Calculated properties

MoGeSi (P2_1/m, no. 11) (+2% uniaxial strain along [100]) was studied in PBE, where its a equals 6.364 Å, its length of lattice vector b equals 3.390 Å, its c equals 8.519 Å, its crystal density equals 7.107 g/cm3, its ⟨dNN⟩ equals 2.562 Å and its shortest Ge–X distance (X in the first shell) equals 2.530 Å.
Within PBE, Si2CGe (R3m, no. 160) (-0.5% uniaxial strain along [0001]) is found to have an a of 3.467 Å, a c of 17.86 Å, a crystal density of 3.773 g/cm3, a ⟨dNN⟩ of 2.048 Å, a shortest Si–X distance (X in the first shell) of 1.915 Å and a maximum first-shell Si–neighbour separation r_max of 2.071 Å.